attack by H2O2, with retention of its O–O bond, that ruptures the Si–O bond of a Si(OSiH3)2F-OSiH3 cluster representing SiO2 in aqueous medium, plus 3 explicit H2O, etchant conc. 1 M, proceeding associatively on a path other than the lowest found | ωB97M-V/C-PCM//B3LYP-D4 (remark: this method missed its lab check) | Gibbs energy barrier at 25 °C (largest rise from the reactants or any minimum reached first) 85.1 kJ/mol
Ge-Si bond-breaking step in wet etching of SiGe (modeled by the GeH(SiH3)2-SiH3 cluster) by liquid water, +3 explicit H2O, pure H2O, direct, no adduct | ωB97M-V/C-PCM//B3LYP-D4 (remark: this method missed its lab check; ωB97M-V's barriers for Ge and SiGe are far above those from measured etch rates) | Gibbs energy barrier at 25 °C (largest rise from the reactants or any minimum reached first) 215.4 kJ/mol | log10 of the Eyring rate per bond in s⁻¹ (25 °C, in pure water) -24.9
the aqueous cleavage of the Sc-O bond of Sc(OH)F(H2O)-OSc(OH)2(H2O) (a cluster model of Sc2O3) by F⁻, 3 further explicit waters, etchant at 1 mol/L, an alternative to the lowest path found, a path on which the metal first binds the new group | LC-ωPBE-D3(BJ)/SMD//B3LYP-D4 (remark: this method missed its lab check; the metal has fewer neighbors than in many solids, so may react far more easily than its film; the metal may hold too few waters; ωB97M-V's barriers on metals are below measured ones; forms with a further bridge, which can be much lower, were left out) | Gibbs energy barrier at 25 °C (largest rise from the reactants or any minimum reached first) 49.7 kJ/mol
cleavage of the Ge–O bond by H3PO4 in water for the Ge(OH)2F-OGe(OH)3 cluster model of GeO2, extra explicit waters: 3, etchant: 1 M, mechanism: associative | PBE0-D3(BJ)/SMD//B3LYP-D4 (remark: this method missed its lab check) | Gibbs energy barrier at 25 °C (largest rise from the reactants or any minimum reached first) 41.5 kJ/mol | log10 of the Eyring rate per bond in s⁻¹ (25 °C, 1 mol/L of etchant) 5.5
aqueous reaction Si(SiH3)3-OH + H3PO4 (Si–O cleavage, silicon cluster model), 3 extra explicit H2O, [etchant] = 1 M, direct route, no adduct | ωB97M-V/SMD//B3LYP-D4 (remark: this method missed its lab check) | Gibbs energy barrier at 25 °C (largest rise from the reactants or any minimum reached first) 57.4 kJ/mol | log10 of the Eyring rate per bond in s⁻¹ (25 °C, 1 mol/L of etchant) 2.7 | log10 of the second-order Eyring rate constant per bond in L mol⁻¹ s⁻¹ (25 °C, dilute limit) 2.7
HF-induced splitting of Si(CH3)3-NHSiH3 (SiCN model cluster) at its Si–N bond with H3O⁺ as co-reactant under aqueous conditions, with 3 extra waters treated explicitly, 1 mol L⁻¹ preassembled etchant, direct pathway involving no adduct | r2SCAN-D4/SMD//B3LYP-D4 (remark: this method missed its lab check; ωB97M-V's Si-N barriers are far below those from measured etch rates) | Gibbs energy barrier at 25 °C (largest rise from the reactants or any minimum reached first) 28.2 kJ/mol | log10 of the Eyring rate per bond in s⁻¹ (25 °C, 1 mol/L of preassociated etchant) 7.9
aqueous cleavage of the In-O bond of In(OH)2(H2O)-OGa(OH)2(H2O) (a cluster model of an oxide of In, Ga, Zn or Sn, such as IGZO or ITO) by HCl, explicit solvation by 3 extra waters, 1 molar etchant in preassociated form, bond from metal to entering group formed first | ωB97M-V/C-PCM//B3LYP-D4 (remark: this method missed its lab check; the metal has fewer neighbors than in many solids, so may react far more easily than its film; the metal may hold too few waters; ωB97M-V's barriers on metals are below measured ones; forms with a further bridge, which can be much lower, were left out) | Gibbs energy barrier at 25 °C (largest rise from the reactants or any minimum reached first) 46.4 kJ/mol | log10 of the Eyring rate per bond in s⁻¹ (25 °C, 1 mol/L of preassociated etchant) 4.7
OH⁻-induced splitting of Si(OH)2F-OSiH3 (SiO2 model cluster) at its Si–O bond under aqueous conditions, 1 further explicit water, etchant at 1 mol/L, associative path | DLPNO-CCSD(T)/CBS//B3LYP-D4 plus ωB97M-V/SMD solvation (remark: this method missed its lab check; with so few waters the separated reactants lie too high, so the etchant seems too reactive) | Gibbs energy barrier at 25 °C (largest rise from the reactants or any minimum reached first) 52.6 kJ/mol | log10 of the Eyring rate per bond in s⁻¹ (25 °C, 1 mol/L of etchant) 3.6
the aqueous cleavage of the Si-O bond of Si(OH)3-OSi(OH)3 (a cluster model of SiO2) by H3PO4, 3 further explicit waters, etchant at 1 mol/L, an alternative to the lowest path found, associative path | PBE0-D3(BJ)/SMD//B3LYP-D4 (remark: this method missed its lab check) | Gibbs energy barrier at 25 °C (largest rise from the reactants or any minimum reached first) 69.0 kJ/mol
OH⁻-induced splitting of the Si–Si linkage in Si(SiH3)(OH)2-SiH3 (a molecular model of silicon) in water with N(CH3)4⁺ present, 1 M pre-complexed etchant, +3 explicit H2O, associative route | ωB97M-V/C-PCM//B3LYP-D4 (remark: this method missed its lab check) | Gibbs energy barrier at 25 °C (largest rise from the reactants or any minimum reached first) 52.0 kJ/mol | log10 of the Eyring rate per bond in s⁻¹ (25 °C, 1 mol/L of preassociated etchant) 3.7
cleavage of the Ge–O bond by HCl in water for the Ge(OGeH3)(OH)2-OGeH3 cluster model of GeO2, 1 M pre-complexed etchant, +3 explicit H2O, associative route | PBE0-D3(BJ)/SMD//B3LYP-D4 (remark: this method missed its lab check) | Gibbs energy barrier at 25 °C (largest rise from the reactants or any minimum reached first) 25.8 kJ/mol | log10 of the Eyring rate per bond in s⁻¹ (25 °C, 1 mol/L of preassociated etchant) 8.3
the aqueous cleavage of the Si-N bond of Si(CH3)(OH)2-NHSiH3 (a cluster model of SiCN) by acid hydrolysis with H3O⁺, 3 further explicit waters, etchant at 1 mol/L, associative path | PBE0-D3(BJ)/SMD//B3LYP-D4 (remark: this method missed its lab check; ωB97M-V's Si-N barriers are far below those from measured etch rates) | Gibbs energy barrier at 25 °C (largest rise from the reactants or any minimum reached first) 43.9 kJ/mol | log10 of the Eyring rate per bond in s⁻¹ (25 °C, 1 mol/L of etchant) 5.1
oxidation of the Ge–Si bond in the SiGe cluster model GeH(OH)2-SiH3 by H2O2 in aqueous solution, 3 additional explicit water molecules, 1 M etchant, stepwise oxidation | ωB97M-V/SMD//B3LYP-D4 (remark: this method missed its lab check; ωB97M-V's barriers for Ge and SiGe are far above those from measured etch rates) | Gibbs energy barrier at 25 °C (largest rise from the reactants or any minimum reached first) 87.9 kJ/mol | log10 of the Eyring rate per bond in s⁻¹ (25 °C, 1 mol/L of etchant) -2.6 | log10 of the second-order Eyring rate constant per bond in L mol⁻¹ s⁻¹ (25 °C, dilute limit) -2.6
the aqueous cleavage of the In-O bond of In(OH)F(H2O)-OIn(OH)2(H2O) (a cluster model of In2O3) by F⁻, 3 further explicit waters, etchant at 1 mol/L, a path on which the metal first binds the new group | r2SCAN-D4/SMD//B3LYP-D4 (remark: this method missed its lab check; rough, as its top isn't a saddle; the metal has fewer neighbors than in many solids, so may react far more easily than its film; the metal may hold too few waters; ωB97M-V's barriers on metals are below measured ones; forms with a further bridge, which can be much lower, were left out) | Gibbs energy barrier at 25 °C (largest rise from the reactants or any minimum reached first) 35.4 kJ/mol | log10 of the Eyring rate per bond in s⁻¹ (25 °C, 1 mol/L of etchant) 6.6
H2PO4⁻-induced splitting of Si(OSiH3)F2-OSiH3 (SiO2 model cluster) at its Si–O bond under aqueous conditions, extra explicit waters: 3, etchant: 1 M, mechanism: associative | ωB97M-V/SMD//B3LYP-D4 (remark: this method missed its lab check) | Gibbs energy barrier at 25 °C (largest rise from the reactants or any minimum reached first) 38.4 kJ/mol | log10 of the Eyring rate per bond in s⁻¹ (25 °C, 1 mol/L of etchant) 6.1 | log10 of the second-order Eyring rate constant per bond in L mol⁻¹ s⁻¹ (25 °C, dilute limit) 6.1
aqueous cleavage of the Si-O bond of Si(OH)-O at a corner of the prism Si6O9, on the edge between its two triangles, whose other corners bear H (a cluster model of SiO2) by H3PO4, plus 3 explicit H2O, etchant conc. 1 M, proceeding associatively on a path other than the lowest found | PBE0-D3(BJ)/SMD//B3LYP-D4 (remark: this method missed its lab check) | Gibbs energy barrier at 25 °C (largest rise from the reactants or any minimum reached first) 86.6 kJ/mol